Within PET-OMat-S (machine-learned potential), ZrTi2PtSi4 (#6) (remark: without LO-TO splitting) is found to have a top optical phonon of 428 cm⁻¹.